Simulation summary

bare monoclinic-phase HfO2 (-111) substrate, surface Hf atom (bonded to 6 O and H, and to C of the adsorbate; 1.5 Å below the adsorbate-free surface's top heavy atom) beside intact adsorbed Hf(NEtMe)4, surface concentration Γ = 0.76 nm⁻² | HSE06 ΔSCF on r²SCAN+rVV10 geometries (remark: its lab check passed, but had no case like this; its calibration, in a metal, may not carry over; less sure for a transition metal in a compound) | Hf 4f7/2 XPS peak position on a binding-energy scale zeroed at the adsorbate-free surface's vacuum level and calibrated with one measured line: 21.56 eV
bromine-covered germanium (001) 2×1 surface, reaction H(g) + Br* → HBr(g) (abstraction by a radical) at a surface Ge atom, in-plane supercell area 2.56 nm² | HSE06-D3(BJ)//r²SCAN+rVV10 with a ωB97M-V cluster correction (remark: r2SCAN+rVV10 missed its lab check on barriers; no saddle was found) | effective energy barrier including the desorption step (largest climb from any state to any later state): 0.34 eV
the reaction SiOC(CH3)(CHC(CH3)(O))* → acac* + Si* on Ir(211), acac: acetylacetonate | RPBE//rev-vdW-DF2 (remark: a much lower path may exist; an earlier saddle may be higher; no saddle, and the path may rise further) | forward barrier on the proposed reaction coordinate, measured from the adsorbed reactant: 1.28 eV
CH3NC(CH3)NCH adsorbed on Ru/Si-terminated CsCl-type RuSi(110) | rev-vdW-DF2 (remark: this method missed its lab check) | reaction energy to form it from the gases CH4, NH3 and H2: 4.43 eV
elementary step CH3C(O)2CHC(CH3)O* + O* → CH3C(O)2CHC(CH2)O* + OH* on Mo(111) | RPBE//rev-vdW-DF2 (remark: not checked against measurements) | reaction energy with each species adsorbed separately: 0.07 eV
a shorted capacitor of tetragonal (P4mm) PbTiO3 (001) between Al(001) electrodes, 17 cation planes thick, ending in PbO, fcc Al strained to fit the film, abrupt single-domain model, planes counted from the interface that the polarization points away from | r²SCAN+rVV10 (remark: not checked against measurements) | DOS at the Fermi level in cation layer 13: 0.00018 per eV per cation | DOS at the Fermi level in cation layer 14: 0.0028 per eV per cation | DOS at the Fermi level in cation layer 15: 0.0095 per eV per cation | DOS at the Fermi level in cation layer 16: 0.049 per eV per cation | DOS at the Fermi level in cation layer 17: 0.23 per eV per cation
reaction cyclo[C(CCH3)CCHCHCH]* → cyclo[CCCHCHCH]* + CH3C* on Si-terminated CoSi2(111) | rev-vdW-DF2 (remark: not checked against measurements) | reaction energy with each species adsorbed separately: 0.84 eV
reaction Rh(cyclo[CH2CH2CHCHCH2CHCHCH])(Cp)* → Rh(Cp)* + cyclo[CH2CH2CHCHCH2CHCHCH]* on Rh(111) | harmonic transition-state theory on r²SCAN+rVV10//rev-vdW-DF2 (remark: the same calculation in rev-vdW-DF2 missed its lab check on barriers; close to its periodic image, so may depend on the cell's size; DFT didn't follow the whole path; the saddle is mainly another motion than the bond's breaking; the slab's lower magnetic state isn't used) | lg(k_rev/s⁻¹) at 300 °C, site-normalised, unit coverages: 1.1
Mo/Si-terminated (100) surface of A15 Mo3Si with one O adatom per cell, cell cross-section parallel to the surface: 95 Å² | DFT-r2SCAN | mean length of the Mo–O bonds joining the added atoms to the substrate: 2.12 Å | mean length of the Si–O bonds joining the added atoms to the substrate: 1.73 Å
amorphous Ta2O5 with 4.7 OH per nm², HfCl4 adsorbed on a full inhibitor layer of butylphosphonic acid (bound by BuPO3H2 + OH* → PC4H10O3* + H2O; 4.7 per nm²), 1.27 nm² cell, gas at 10 Pa | transition-state theory on ωB97M-V//r²SCAN+rVV10 (remark: not checked against measurements; one patch of a glass that a learned potential made; the slab has a lower form; with estimated vibrations) | base-10 logarithm of the equilibrium fractional coverage of the intact adsorbate at 250 °C, without reactions: -8.0
Si(111) capped by a monolayer of F, one on each topmost Si, etch step (*Si)3SiF + H2O(g) + H2O(g) → (*Si)3Si(OH) + HF(g) + H2O(g) (H2O replacing F, with a second H2O as the proton's relay), 1.15 nm² slab cell | HSE06-D3(BJ)//r²SCAN+rVV10 (remark: not checked against measurements) | total adsorption energy of both molecules before reaction, negative if bound: -0.68 eV | ΔE (separated reactants → separated products): 0.23 eV | reaction energy from the separated reactants to the adsorbed products, before desorption: -0.50 eV | co-desorption energy of the two gaseous products: 0.73 eV
gas-phase dissociative electron attachment e⁻ + Zr(CH2Ph)Cl3 → ZrCl3⁻ + CH2Ph | ωB97M-V//ωB97X-D3(BJ) (remark: not checked against measurements; a ground state's spin is unsure) | 0 K thermochemical limit for the reaction: 1.29 eV
oxygen vacancy in amorphous indium–gallium–zinc oxide (In:Ga:Zn atomic ratio 5:1:6) | HSE06 (relaxed in HSE06) (remark: a learned potential made the glass; probably too shallow; leaves out levels buried in the valence band; some of its traps are shallow in r2SCAN, and may ionise in a larger cell) | site-to-site spread (SD) of the occupied defect Kohn-Sham eigenvalue, charge state 0: 0.31 eV
Hf0.5Zr0.5O2 in the tetragonal P42/nmc structure with Gd replacing 12.5% of the cations, charge-balanced by vacancies on 3.12% of the O sites, coherent with the (111) plane of the polar phase at 0% biaxial strain, in its own most stable orientation, one SQS supercell (Hf14Zr14Gd4O62) | r²SCAN+rVV10 (remark: the tetragonal cell is distorted, and is tetragonal only on average; nearer to cubic than to tetragonal) | Bader charge of Gd (average): 2.22 e | Bader charge of Hf (average): 2.73 e | Bader charge of Zr (average): 2.69 e | Bader charge of O (average): -1.37 e
ZB gallium monoarsenide, Sb-on-As substitution, neutral, defect concentration 1 × 10²⁰ cm⁻³ | PBEsol (partly with r²SCAN force constants) + T-matrix and Boltzmann transport (remark: the same calculation in r2SCAN missed its lab check) | average rate of phonon scattering by defects at 0.5 THz from bond-stiffness changes alone: 0.0019 ns⁻¹ | average rate of phonon scattering by defects at 1 THz from bond-stiffness changes alone: 0.045 ns⁻¹ | average rate of phonon scattering by defects at 1.5 THz from bond-stiffness changes alone: 0.73 ns⁻¹ | average rate of phonon scattering by defects at 2 THz from bond-stiffness changes alone: 11 ns⁻¹ | average rate of phonon scattering by defects at 3 THz from bond-stiffness changes alone: 9.5 ns⁻¹ | average rate of phonon scattering by defects at 4 THz from bond-stiffness changes alone: 0.43 ns⁻¹
cyclo[CH2CH2CH2CH2CH2CH] adsorbed on Ru(10-11) | optB88-vdW//rev-vdW-DF2 (remark: the same calculation in rev-vdW-DF2 missed its lab check) | E_form using CH4 gas and H2 gas as references: 3.47 eV
polar orthorhombic (space group No. 29, Pca2_1) ZrO2 containing Mo on 12.5% of cation sites and compensating cation-site vacancies on 6.25% of cation sites, fully relaxed (zero stress), one Zr26Mo4O64 SQS realization, single ferroelectric domain, Voigt axes 1 ∥ long lattice vector and 3 ∥ P counted from fluorite | DFT-r2SCAN (remark: not checked against measurements) | elastic constant C44: 61 GPa | elastic constant C55: 35 GPa | elastic constant C66: 68 GPa
gaseous W(OMe), name: methoxotungsten | binary-encounter-Bethe (BEB) theory on Hartree-Fock orbitals with an ωB97M-V threshold (remark: not checked against measurements; Hartree-Fock's electronic state may differ from DFT's; a ground state's spin is unsure) | total electron-impact ionization cross section at 8 eV: 0.200 Å² | total electron-impact ionization cross section at 10 eV: 0.859 Å² | total electron-impact ionization cross section at 12 eV: 1.73 Å² | total electron-impact ionization cross section at 15 eV: 3.05 Å² | total electron-impact ionization cross section at 20 eV: 5.03 Å² | total electron-impact ionization cross section at 30 eV: 7.66 Å²
amorphous In-Zn-O with In:Zn = 1:1, Zn atom (neighbours O at 1.91, 1.94, 2.03 and 2.03 Å; nearest metal Zn at 2.94 Å; 4.0 Å from the defect) at an O vacancy (charge +2; the missing O was bonded to 4 In; nearest metals In at 2.1 Å, In at 2.3 Å, In at 2.6 Å, In at 2.7 Å and Zn at 3.0 Å) | DFT-r2SCAN (remark: not checked against measurements; a learned potential made the glass; includes a lasting rearrangement of the glass; without the cell's charged background, about 0.2 eV higher per unit of positive charge; with the core hole its sign may differ) | Zn 1s binding energy shift in the initial-state approximation, relative to the Zn mean in the pristine film: 0.01 eV | Zn 1s BE shift (initial state only, same atom, defective minus pristine): 0.53 eV
H-precovered Si0.75Ge0.25(001)-(2×1), reaction site excepted, under −1.0% epitaxial strain to match Si, reaction Cl* + H* → HCl(g) (recombinative desorption) at the two atoms of one dimer (Si-Cl and Si-H), in-plane supercell area 2.36 nm² | r²SCAN+rVV10 (remark: not checked against measurements; one random arrangement of the alloy) | reaction energy to the separated products: 3.04 eV | surface reaction energy excluding product desorption: 2.80 eV | energy of desorption of the gaseous product: 0.24 eV
gaseous Si(tBu)F3, name: (tert-butyl)trifluorosilane | r²SCAN-D4//ωB97X-D3(BJ) (remark: this method's mean absolute error is over its lab check's limit; the ion is at best metastable; a dipole-bound anion wouldn't show in this basis) | adiabatic electron affinity (AEA): -0.69 eV
(101) surface of α-cristobalite SiO2 with 4.9 Q³ silanols/nm², band of the Hf-N stretch of NH bonded to Hf and N (mixed with the skeletal bend at NH bonded to Hf and N; one mode per cell) at the reacting site after the step O-HfCl3* + N2H4 → O-HfCl2(NHNH2)* + HCl (earlier: HfCl4 binds at O-H and loses Cl as HCl), 1.6 nm² per periodic cell | rev-vdW-DF2 (remark: not checked against measurements; the product may have lower forms) | I_IR per cell (E ⊥ surface): 8.6 km/mol
wz-CoO(0001) with 5.7 bridging OH nm⁻², as a model of the native oxide on cobalt, HfCl4 adsorbed on a full inhibitor layer of butanethiol (bound by BuSH + OH* → C4H9S* + H2O; 5.7 per nm²), less one molecule per cell,, lateral cell area 1.40 nm², under 10 Pa of gas | transition-state theory on r²SCAN+rVV10 (remark: not checked against measurements; with estimated vibrations) | base-10 logarithm of the equilibrium fractional coverage of the intact adsorbate at 250 °C, without reactions: -3.6
CH3C(CH3)NH* → CH3C(CH3)N* + H* on the Si-terminated TaSi2(10-12) surface | r²SCAN+rVV10//rev-vdW-DF2 (remark: the same calculation in rev-vdW-DF2 missed its lab check; the surface itself rearranges) | activation energy from the adsorbed reactant: 1.02 eV | transition-state energy referenced to the vapor-phase reactant: -0.86 eV
reaction RuO2I2(g) → RuOI2(g) + O(g) | ωB97M-V//ωB97X-D3(BJ) (remark: not checked against measurements; unsure, as CCSD(T) disagrees; a ground state's spin is unsure) | dissociation energy at 0 K: 3.81 eV
V_O in a TaN(001)/a-Al2O3/TaN(001) stack, in a-Al2O3, 8.8 Å from the outermost atomic plane of the electrode at interface 2, coordinated by 3 Al, 8.0×10¹³ cm⁻² | LAK (remark: one site in one model; includes another atom's leaving its site; unstable Bader basins) | Bader electrons gained by the electrode from the defect: -0.07
reaction HI* → H* + I* on Al-terminated θ-CuAl2(001) precovered with 10.9 F per nm², slab cell with a surface area of 1.46 nm² | rev-vdW-DF2 (remark: this method missed its lab check on clean surfaces' barriers; the surface itself rearranges; the layer has a lower arrangement that the search missed; counts from the reactant's rearranged layer; the top may be too high, as its layer is in a higher form than the reactant's; the search may have missed a lower arrangement of the layer; may include a further rebuilding of the surface; only an estimate, as no saddle converged; the top lies below the separated reactants or products) | activation energy of the reverse reaction from the separately adsorbed products: 2.02 eV
gas-phase dissociative ionization e⁻ + Te(OH)(OEt) → Te(OH)⁺ + OEt + 2 e⁻ | CCSD(T)//ωB97X-D3(BJ) (remark: not checked against measurements; a structure keeps a stray imaginary mode) | 0 K thermochemical limit for the reaction: 11.03 eV
chlorine substituting for oxygen in amorphous InGaZnO4 generated with a cooling rate of 3 K/ps, O site coordinated by two Zn (2.02, 2.10 Å) and two In (2.07, 2.12 Å) in the pristine host, Fermi level at CBM, relative to ½Cl2 and ½O2 | DFT-r2SCAN (remark: a learned potential made the glass; not checked against measurements; one site in one model; the ion has left its site, so it's more like an interstitial near a neutral vacancy; in a larger cell the conduction band may take its electrons; includes a lasting rearrangement of the glass) | defect formation energy, q = -1: 3.21 eV
rock-salt Al0.75Sc0.25N with 18.8% of the cations replaced by Mg and 6.25% of the N atoms removed for charge neutrality, zero stress, one Al27Sc12Mg9N45 special quasirandom structure (SQS) | DFT-r2SCAN (remark: the same calculation in HSE06 missed its lab check) | calculated band gap (counting any defect levels): 1.46 eV
Al(111) slab, initially bare, with I surface coverage of 7.3 atoms per square nanometre, removal of one surface atom as AlI3(g), 0.83 nm² slab cell | RPBE//r²SCAN+rVV10 (remark: not checked against measurements; a rebuilt layer, which a real surface needn't reach; an upper bound) | energy of removal at the most favourable site found, using surface ligands where any are needed: 0.21 eV
gaseous Zr(NH2)(NMe2), name: amido(dimethylamido)zirconium | ωB97M-V//ωB97X-D3(BJ) (remark: a ground state's spin is unsure; spin-contaminated; not a one-electron transition, so may not be a spectrum's first strong band) | Zr 5s contribution to the hole orbital after ionisation without geometry relaxation: 48 % | Zr 4d contribution to the hole orbital after ionisation without geometry relaxation: 44 % | portion of the vertically ionised orbital falling outside the shells occupied in the free atoms: 6 % | root-mean-square radius of the orbital emptied on vertical ionisation: 1.8 Å